First-principles data

Formula, Symmetry, Case, Theory, Remark, Result
Hg3PbSe4, P-43m, -, HSE06, -, calculated energy gap 0.8 eV
Co2NbSi2, #139, +0.8% biaxial strain parallel to (100), SevenNet-l3i5 (machine-learned potential), -, energy relative to the unstrained structure 0.928 meV atom⁻¹; ⟨σ∥⟩ (tension positive) 1.446 GPa
monoclinic calcium dicarbide-III, -, -, LDA, -, calculated energy gap 2.0 eV
Ti2CuAg3, #187, +0.75% biaxial strain parallel to (11-20), SevenNet-l3i5 (machine-learned potential), -, volume per atom 16 Å3/atom
Sc2Se, #139, in the Sc2Te lattice, PBEsol, -, minimum optical phonon frequency ω_min at the Γ point (imaginary modes negative) 97.95 1/cm
BeAg2SnTe4, I-42m, +2.25% shear strain between [100] and [001], PET-OMAD-S (machine-learned potential), without LO-TO splitting, highest optical phonon frequency at Γ 457 1/cm
Na2YAuI5Br, #1, -, TM, -, calculated energy gap 2.6 eV
hafnium(IV) selenide (HfSe2), #186, -, r²SCAN+rVV10+SOC, -, volume per atom 26 Å3/atom
diruthenium trioxide (Ru2O3), #15, in the Nb2O3 lattice, PBEsol+DMFT, -, largest lasting magnetic moment of any d shell in the paramagnetic regime 0.267 μ_B; largest equal-time local magnetic moment of any d shell 1.486 μ_B; mass enhancement m*/m 1.337
Na2PbZnF6, Fm-3m, -, TASK, -, calculated energy gap 5.6 eV
K4NiP2S8, #2, -, LDA, -, calculated energy gap 1.1 eV
Th3Te3H3IBr2, #8, -, HSE06+D3(BJ), without LO-TO splitting, highest optical phonon frequency at Γ 1102 1/cm